Simulation summary

crystal; space group; system; theory; result
Mn2TaGe; I4/mmm, No. 139; -; r2SCAN; unsigned on-site spin magnetic moment (Mn, w/ SOC) 3.43 Bohr magnetons
PdCu6Sn; P-6m2, No. 187; -; r2SCAN; "closest Cu–Cu contact distance 2.52 angstrom; NN Cu–Sn separation 2.66 angstrom; NN Pd–Cu separation 2.66 angstrom"
CaPt2Al3; C2/m; -; r2SCAN; "electric field gradient V_zz at Ca 2.15 ×10²¹ V/m²; calcium electric field gradient (EFG) asymmetry parameter 0.04; magnitude of C_Q(Ca) 2.12 MHz; highest-frequency Ca NQR line 0.454 MHz"
RbNaSnF6; Pbcn, No. 60; 119Sn Mössbauer spectrum; r2SCAN; "Sn Mössbauer shift δ (w.r.t. CaSnO3 or SnO2) -0.27 mm/s; quadrupole splitting ΔE_Q of Sn -0.24 mm/s; electric field gradient V_zz at Sn 2.86 ×10²¹ V/m²; tin electric field gradient (EFG) asymmetry parameter 0.33"